Calculated properties

With PET-OMat-S (machine-learned potential), we obtain for V2ZnHg3Ga2 in Fmmm a bulk modulus of 88 GPa.
With PBEsol, we obtain for a neutral vacant Hf site (VHf) in Ba<sub>2</sub>HfSe<sub>4</sub> in P2<sub>1</sub>/m (relative to the pure elements, supercell of 28 atoms) a formation energy of 5.2 eV.
With MS-B86bl, we obtain for the (001) facet of ZrMoSi in Pnma (film thickness 4.1 Å) a work function of 4.0 eV.
With r2SCAN, we obtain for the (100) facet of Hf<sub>2</sub>PdCu<sub>2</sub> in P4/mbm (film thickness 3.4 Å) (remark: doubtful) a density of states within about 0.2 eV of the Fermi level of 0.924 states/eV per atom.
Calculations on the (010) facet of Ag<sub>2</sub>HgSiSe<sub>3</sub>Te in Cm (film thickness 12.5 Å) with HISS+SOC yield a calculated band gap of 1.9 eV.
Calculations on Al-site Ni (NiAl) (site 2 of 2) in MgZr<sub>12</sub>Al<sub>3</sub> in P4/mmm (site fraction 1/6) with r2SCAN+rVV10 (remark: doubtful: it includes the strain energy of another functional's geometry) yield a substitution energy of 1.6 eV.
Calculations on In-site Zn (ZnIn) (next to 1 P and 3 S) in In<sub>5</sub>P<sub>3</sub>S<sub>3</sub> in Pm (site fraction 1/15) with r2SCAN+rVV10 (remark: doubtful: it includes the strain energy of another functional's geometry) yield a substitution energy of 0.9 eV.
Calculations on the (11-20) facet of SrSn<sub>2</sub>Te<sub>3</sub> in P-3m1 (film thickness 11.3 Å) with HISS yield a calculated smallest direct gap of 0.904 eV.
Calculations on the (11-20) facet of CsRhSe<sub>2</sub> in P-3m1 (film thickness 11.6 Å) with PBEsol yield an ionization potential of 3.0 eV.
Calculations on Sr<sub>2</sub>BaBN<sub>3</sub> in P4/mmm with WC yield a volume of 19 Å³ per atom.
Calculations on the (100) facet of La<sub>3</sub>Ni<sub>2</sub>N<sub>3</sub>P<sub>2</sub> in I4/mmm (film thickness 5.7 Å) with r2SCAN yield a mean distance to the nearest neighbour of 2.089 Å, a distance between the film's outermost nuclei of 3.839 Å and a shortest distance between two atoms of 1.672 Å.
With HSE06, we obtain for a neutral vacant Al site (VAl) (6-fold site) in SrLa<sub>2</sub>Ag<sub>2</sub>Al<sub>7</sub> in C2/m (relative to the pure elements, supercell of 36 atoms) (remark: doubtful: it includes the strain energy of another functional's geometry) a formation energy of 2.2 eV.
Calculations on Ge substituting for Cu in chalcopyrite CuBSe2 in I-42d (1 in 10) with AM05 yield a net spin moment of the cell of 0.921 μB and a largest spin moment on one atom of 0.193 μB.
With LDA, we obtain for NbMoAs<sub>4</sub> in P2/m a density of states within about 0.4 eV of the Fermi level of 0.374 states/eV per atom.
Calculations on 9R perovskite BaSiO<sub>3</sub> with revTPSS yield a hole mass (harmonic mean over directions) of 1.834 m_e.
Calculations on Ge substituting for Al in WAlO4 in C2/m (1 in 6) with DD-RSH-CAM (remark: doubtful) yield a calculated widest gap near the Fermi level of 1.781 eV.